DFT results

Formula	System	Functional	Remark	Result
amorphous In-Ga oxide (In:Ga = 1:5)	O atom (bonded to 1 In and 2 Ga; 3.75 Å from the defect) at an O vacancy holding one H (charge +1; as H on metal; the missing O was bonded to 1 In and 2 Ga; nearest metals Ga at 1.9 Å, Ga at 2.1 Å, In at 2.2 Å, Ga at 3.6 Å and Ga at 3.6 Å)	HSE06 on r²SCAN geometries	such values missed their lab check; a learned potential made the glass	electric quadrupole coupling constant C_Q of the O-17 nucleus 3.93 MHz
amorphous ternary oxide containing gallium and zinc in a mole ratio of 1 to 2	O atom (bonded to 1 Ga and 2 Zn; 2.76 Å from the defect) at an O vacancy (charge 0; the missing O was bonded to 1 Ga and 2 Zn; nearest metals Ga at 1.5 Å, Zn at 1.5 Å, Zn at 1.9 Å, Ga at 3.0 Å and Zn at 3.3 Å)	HSE06 on r²SCAN geometries	such values missed their lab check; a learned potential made the glass; the sign means little, as η is near 1	electric quadrupole coupling constant C_Q of the O-17 nucleus 4.09 MHz
amorphous Ga-Zn oxide (Ga:Zn = 1:1)	O atom (bonded to 1 Ga and 2 Zn; 3.06 Å from the defect) at interstitial H (charge -1; as H on metal; nearest metals Zn at 1.6 Å, Zn at 1.8 Å, Ga at 2.8 Å, Zn at 2.9 Å and Zn at 2.9 Å)	HSE06 on r²SCAN geometries	such values missed their lab check; a learned potential made the glass; usually not the lowest form at this charge	electric quadrupole coupling constant C_Q of the O-17 nucleus 4.75 MHz
a-InGaZnO (In:Ga:Zn = 2:1:3)	O atom (bonded to 3 In and 1 Zn at 1.90 to 2.28 Å), quenched structure 3, no defects	r²SCAN with semicore states	such values missed their lab check; a learned potential made the glass	electric quadrupole coupling constant C_Q of the O-17 nucleus 1.52 MHz
a-InGaZnO (In:Ga:Zn = 1:3:6)	O atom (bonded to 1 In and 2 Ga at 1.83 to 2.10 Å), quenched structure 5, no defects	LAK on r²SCAN geometries	such values missed their lab check; a learned potential made the glass	electric quadrupole coupling constant C_Q of the O-17 nucleus 4.73 MHz
a-InGaZnO (In:Ga:Zn = 3:1:1)	O atom (bonded to 3 In and 1 Zn; 2.62 Å from the defect) at interstitial H (charge -1; as H on metal; nearest metals Zn at 1.9 Å, In at 1.9 Å, In at 2.1 Å, In at 3.1 Å and In at 3.2 Å)	DFT (r2SCAN)	such values missed their lab check; a learned potential made the glass; usually not the lowest form at this charge; includes a lasting rearrangement of the glass	electric quadrupole coupling constant C_Q of the O-17 nucleus 3.13 MHz; EFG asymmetry parameter η 0.29
a-InGaZnO (In:Ga:Zn = 4:1:1)	O atom (bonded to 2 In, 1 Ga and 1 Zn; 2.96 Å from the defect) at an O vacancy (charge 0; the missing O was bonded to 4 In; nearest metals In at 1.6 Å, In at 1.9 Å, In at 2.0 Å, In at 2.7 Å and In at 3.6 Å)	LAK on r²SCAN geometries	such values missed their lab check; a learned potential made the glass; the sign means little, as η is near 1	electric quadrupole coupling constant C_Q of the O-17 nucleus -1.95 MHz
amorphous ternary oxide containing indium and zinc in a mole ratio of 1 to 2	O atom (bonded to 4 Zn; 3.51 Å from the defect) at an O vacancy with one H 2.5 Å away (charge -1; as H on metal; the missing O was bonded to 1 In and 3 Zn; the metals nearest to the vacant site are In at 1.6 Å, Zn at 1.8 Å, Zn at 1.8 Å, Zn at 2.1 Å and In at 3.4 Å)	LAK on r²SCAN geometries	such values missed their lab check; a learned potential made the glass; it may ionize in a larger cell; metals trap two of the electrons, and in HSE06 such forms are almost never as stable as charge +1	electric quadrupole coupling constant C_Q of the O-17 nucleus -2.37 MHz
amorphous In2O3	O atom (bonded to 4 In; 2.83 Å from the defect) at an O vacancy (charge 0; the missing O was bonded to 4 In; nearest metals In at 2.0 Å, In at 2.1 Å, In at 2.3 Å, In at 2.8 Å and In at 3.4 Å)	LAK on r²SCAN geometries	such values missed their lab check; a learned potential made the glass; the structure isn't a minimum in HSE06; it may ionize in a larger cell	electric quadrupole coupling constant C_Q of the O-17 nucleus 2.92 MHz
a-InGaZnO (In:Ga:Zn = 2:1:2)	O atom (bonded to 1 In and 2 Zn at 1.94 to 2.07 Å), quenched structure 5, no defects	LAK on r²SCAN geometries	such values missed their lab check; a learned potential made the glass	electric quadrupole coupling constant C_Q of the O-17 nucleus -2.17 MHz
Ga2O3 (amorphous)	O atom (bonded to 3 Ga at 1.81 to 1.97 Å) (the higher in coupling of 2 such), quenched structure 7, no defects	r²SCAN with semicore states	such values missed their lab check; a learned potential made the glass	electric quadrupole coupling constant C_Q of the O-17 nucleus 4.65 MHz
amorphous In-Ga oxide (In:Ga = 1:2)	O atom (bonded to 3 Ga at 1.91 to 2.00 Å), defect-free, quenched sample 3	LAK on r²SCAN geometries	such values missed their lab check; a learned potential made the glass	electric quadrupole coupling constant C_Q of the O-17 nucleus 5.23 MHz
a-InGaZnO4 (cooling rate 270 K/ps)	O atom (bonded to 2 Ga and 1 Zn; 3.80 Å from the defect) at interstitial H (charge +1; as a hydroxyl; nearest metals Zn at 2.3 Å, Zn at 2.5 Å, Ga at 2.7 Å, Ga at 3.0 Å and In at 3.0 Å)	DFT (r2SCAN)	such values missed their lab check; a learned potential made the glass	electric quadrupole coupling constant C_Q of the O-17 nucleus 5.95 MHz; EFG asymmetry parameter η 0.37
amorphous ternary oxide containing indium and zinc in a mole ratio of 2 to 1	O atom (bonded to 2 In and 1 Zn; 3.74 Å from the defect) at an O vacancy (charge +2; the missing O was bonded to 1 In and 3 Zn; nearest metals Zn at 1.8 Å, Zn at 2.0 Å, In at 2.7 Å, Zn at 2.7 Å and In at 3.3 Å)	DFT (r2SCAN)	such values missed their lab check; a learned potential made the glass; the sign means little, as η is near 1	electric quadrupole coupling constant C_Q of the O-17 nucleus -4.52 MHz; EFG asymmetry parameter η 0.99
amorphous In-Zn oxide (In:Zn = 1:5)	O atom (bonded to 1 In and 3 Zn; 2.60 Å from the defect) at an O vacancy holding two H (charge +2; as one H on metal and a hydroxyl; the missing O was bonded to 2 In and 2 Zn; nearest metals Zn at 1.8 Å, In at 2.4 Å, In at 2.4 Å, Zn at 2.8 Å and Zn at 3.6 Å)	HSE06 on r²SCAN geometries	such values missed their lab check; a learned potential made the glass	electric quadrupole coupling constant C_Q of the O-17 nucleus 2.52 MHz
a-InGaZnO (In:Ga:Zn = 1:4:1)	O atom (bonded to 1 In, 1 Ga and 2 Zn; 3.93 Å from the defect) at interstitial H (charge -1; as H on metal; nearest metals Ga at 1.6 Å, Ga at 1.8 Å, Zn at 2.8 Å, Ga at 3.1 Å and In at 3.2 Å)	HSE06 on r²SCAN geometries	such values missed their lab check; a learned potential made the glass; usually not the lowest form at this charge	electric quadrupole coupling constant C_Q of the O-17 nucleus 3.46 MHz
amorphous In-Ga-Zn oxide (In:Ga:Zn = 1:1:2)	O atom (bonded to 4 Zn; 3.62 Å from the defect) at an O vacancy (charge 0; the missing O was bonded to 1 In, 1 Ga and 2 Zn; nearest metals Ga at 1.6 Å, In at 1.6 Å, Zn at 2.7 Å, Zn at 2.9 Å and Ga at 3.1 Å)	DFT (r2SCAN)	such values missed their lab check; a learned potential made the glass	electric quadrupole coupling constant C_Q of the O-17 nucleus 3.19 MHz; EFG asymmetry parameter η 0.70
amorphous ternary oxide containing indium and zinc in a mole ratio of 1 to 3	O atom (bonded to 1 In and 3 Zn; 3.12 Å from the defect) at an O vacancy with one H 3.2 Å away (charge -1; as H on metal; the missing O was bonded to 4 Zn; the metals nearest to the vacant site are Zn at 1.5 Å, Zn at 1.6 Å, Zn at 2.0 Å, Zn at 2.7 Å and Zn at 3.2 Å)	HSE06 on r²SCAN geometries	such values missed their lab check; a learned potential made the glass; it may ionize in a larger cell; metals trap two of the electrons, and in HSE06 such forms are almost never as stable as charge +1	electric quadrupole coupling constant C_Q of the O-17 nucleus -3.50 MHz
amorphous ternary oxide containing indium and gallium in a mole ratio of 2 to 1	O atom (bonded to 3 In and 1 Ga at 1.84 to 2.26 Å), quenched structure 3, no defects	r²SCAN with semicore states	such values missed their lab check; a learned potential made the glass	electric quadrupole coupling constant C_Q of the O-17 nucleus 2.43 MHz
amorphous In-Ga oxide (In:Ga = 1:1)	O atom (bonded to 3 In and 1 Ga; 2.90 Å from the defect) at interstitial H (charge +1; as a hydroxyl; nearest metals Ga at 2.3 Å, Ga at 2.4 Å, Ga at 2.7 Å, Ga at 2.8 Å and In at 2.9 Å)	LAK on r²SCAN geometries	such values missed their lab check; a learned potential made the glass	electric quadrupole coupling constant C_Q of the O-17 nucleus -1.76 MHz
amorphous ternary oxide containing gallium and zinc in a mole ratio of 1 to 5	O atom (bonded to 2 Ga and 2 Zn; 2.86 Å from the defect) at an O vacancy holding one H (charge -1; as H on metal; the missing O was bonded to 2 Ga and 1 Zn; nearest metals Ga at 1.6 Å, Zn at 2.0 Å, Ga at 2.9 Å, Zn at 3.0 Å and Zn at 3.3 Å)	DFT (r2SCAN)	such values missed their lab check; a learned potential made the glass; metals trap two of the electrons, and in HSE06 such forms are almost never as stable as charge +1	electric quadrupole coupling constant C_Q of the O-17 nucleus 4.22 MHz; EFG asymmetry parameter η 0.79
amorphous ternary oxide containing gallium and zinc in a mole ratio of 2 to 1	O atom (bonded to 2 Ga and 1 Zn at 1.83 to 1.99 Å) (the lower in coupling of 2 such), quenched structure 4, no defects	r²SCAN with semicore states	such values missed their lab check; a learned potential made the glass	electric quadrupole coupling constant C_Q of the O-17 nucleus 4.51 MHz
amorphous ternary oxide containing indium and gallium in a mole ratio of 3 to 1	O atom (bonded to 3 In; 3.07 Å from the defect) at an O vacancy with one H 3.7 Å away (charge -1; as H on metal; the missing O was bonded to 2 In and 1 Ga; the metals nearest to the vacant site are In at 2.0 Å, In at 2.0 Å, In at 3.4 Å, In at 3.4 Å and In at 3.5 Å)	DFT (r2SCAN)	such values missed their lab check; a learned potential made the glass; metals trap two of the electrons, and in HSE06 such forms are almost never as stable as charge +1	electric quadrupole coupling constant C_Q of the O-17 nucleus 5.43 MHz; EFG asymmetry parameter η 0.10
amorphous ternary oxide containing gallium and zinc in a mole ratio of 5 to 1	O atom (bonded to 2 Ga and 1 Zn; 3.03 Å from the defect) at interstitial H (charge -1; as H on metal; nearest metals Zn at 1.7 Å, Ga at 1.7 Å, Zn at 2.8 Å, Ga at 3.1 Å and Ga at 3.1 Å)	HSE06 on r²SCAN geometries	such values missed their lab check; a learned potential made the glass; usually not the lowest form at this charge; the sign means little, as η is near 1	electric quadrupole coupling constant C_Q of the O-17 nucleus 5.22 MHz